DFT results

Compound	Symmetry	Theory	Shortest Y–Co distance [Å]	Shortest Y–S distance [Å]
orthorhombic Y₇Co₂S₂	Imm2	r2SCAN	2.82	2.88